Simulation summary

Q: What does r²SCAN+rVV10 give for P4/nmm BiOI(001) on Fd-3m ZnAl2O4(100)?
A: The shortest distance across the interface is 2.88 Å and the interfacial dipole energy is -0.992 eV.

Task: estimate the r²SCAN+rVV10 with HSE06 band edges result for P63/mmc Tm(10-10) on Pm-3m ScF3(100) (remark: this method failed a lab check: a barrier's change between two metals on one substrate; 4f levels left out).
Answer: E_c − E_F at the interface 1.23 eV and E_F − E_v at the interface 7.56 eV

Task: estimate the r²SCAN+rVV10 result for MoC(10-10) [P-6m2]/In2O3(110) [Ia-3] (remark: this method failed a lab check: work of separation).
Answer: work per unit area to separate the interface into two free surfaces 1.94 J/m^2

Q: What does HSE06 + spin-orbit coupling give for the junction between InGaAs (In content 18.75%) and Al0.3125Ga0.6875As0.0625P0.9375, strained to GaAs (001)?
A: The conduction band offset of Al0.3125Ga0.6875As0.0625P0.9375 with respect to In0.1875Ga0.8125As is 0.173 eV, the valence band offset of In0.1875Ga0.8125As with respect to Al0.3125Ga0.6875As0.0625P0.9375 is 0.515 eV, the computed band gap of In0.1875Ga0.8125As is 1.03 eV and the computed band gap of Al0.3125Ga0.6875As0.0625P0.9375 is 1.72 eV.

Task: estimate the r²SCAN+rVV10 with HSE06 band edges result for MgGeN2(100) [Pna21] contacted by Au(111) [Fm-3m] (remark: this method failed a lab check: a barrier's change between two metals on one substrate).
Answer: E_c − E_F at the interface 2.29 eV and E_F − E_v at the interface 1.88 eV

Q: What does r²SCAN+rVV10 give for CaF2(110) [Fm-3m]/Ca3WO6(001) [P21/c]?
A: The work per unit area to separate the interface into two free surfaces is 1.03 J/m^2, the shortest distance across the interface is 2.21 Å and the interfacial dipole energy is -0.206 eV.

Task: estimate the a dielectric-dependent hybrid + spin-orbit coupling result for the junction between La0.5Y0.5ScO3 and Sr0.5Pb0.5HfO3, strained to Sr0.5Pb0.5HfO3 (001).
Answer: valence band offset of La0.5Y0.5ScO3 with respect to Sr0.5Pb0.5HfO3 -0.634 eV, computed band gap of La0.5Y0.5ScO3 6.06 eV and computed band gap of Sr0.5Pb0.5HfO3 4.27 eV

Task: estimate the DFT-r2SCAN result for the ZnS(110)/Gd interface.
Answer: γ_int -4.33 J/m^2

Q: What does r²SCAN+rVV10 give for 1L GaS on an In(001) electrode?
A: The unrelaxed work of adhesion is 0.278 J/m^2, the interface distance d is 3.42 Å, the contact work function is 4.04 eV and the vacuum-level shift ΔE_vac upon sheet adsorption is 0.00768 eV.

Task: estimate the r²SCAN+rVV10 result for TaP(001) [I41md]/ZnSb2O6(100) [P42/mnm].
Answer: shortest distance across the interface 1.81 Å and interfacial dipole energy -1.47 eV

Q: What does r²SCAN+rVV10 give for Ni(001) bonded to MgCO3(10−14) (remark: this method failed a lab check: a work of adhesion's change between two substrates)?
A: The reversible work per unit area to separate the interface into two free surfaces is 0.730 J/m^2, the min(W_sep, 2γ_metal) is 0.732 J/m^2 and the contact angle is 138 °.

Task: estimate the r²SCAN+rVV10 with HSE06 band edges result for P63mc InN(0001)A on Fm-3m ZrO2(111).
Answer: valence band offset of InN with respect to ZrO2 1.56 eV and conduction band offset of InN with respect to ZrO2 -2.75 eV